DFT results

| crystal | system | functional | Si-Si internuclear distance across the new bond in the optimized product structure [Å] | d_Cl-Si (new bond, final state) [Å] |
|---|---|---|---|---|
| Si(001)-(2×1):H surface with SB steps of the rebonded type, bare only at the reaction site | reaction SiH3Cl(g) → SiH3* + Cl* (dissociative adsorption) at the two atoms of the upper terrace's last dimer (bare Si and bare Si), periodic surface cell, 4.73 nm² | r2SCAN+rVV10 | 2.34 | 2.09 |